tetragonal AgBi$_{2}$O$_{4}$ [P4/ncc] was studied in r2SCAN, where its elastic constant C$_{11}$ equals 51.7 GPa, its elastic constant C$_{12}$ equals 46.5 GPa, its elastic constant C$_{13}$ equals 22.9 GPa, its elastic constant C$_{33}$ equals 99.5 GPa, its elastic constant C$_{44}$ equals 11.4 GPa and its elastic constant C$_{66}$ equals 48.3 GPa.
monoclinic Sr$_{2}$SnSe$_{3}$ [C2/c] was studied in r2SCAN+rVV10, where its elastic constant C$_{44}$ equals 15.6 GPa, its elastic constant C$_{55}$ equals 38.8 GPa, its elastic constant C$_{66}$ equals 14.0 GPa, its elastic constant C$_{15}$ equals -15.5 GPa, its elastic constant C$_{25}$ equals -0.3 GPa and its elastic constant C$_{35}$ equals 14.5 GPa.
cubic Ni$_{8}$RuTe$_{8}$ [Fm$\bar{3}$m] was studied in r2SCAN, where its elastic constant C$_{11}$ equals 168 GPa, its elastic constant C$_{12}$ equals 62.2 GPa and its elastic constant C$_{44}$ equals 42.0 GPa.
Within r2SCAN+rVV10, cubic Tl$_{3}$VSe$_{4}$ [I$\bar{4}$3m] is found to have an elastic constant C$_{11}$ of 52.5 GPa, an elastic constant C$_{12}$ of 15.5 GPa and an elastic constant C$_{44}$ of 5.1 GPa.